Calculated properties

BiTe2 (space group P-3m1)
functional: GGA-PBEsol
total magnetic moment per atom: 0.0 Bohr magnetons per atom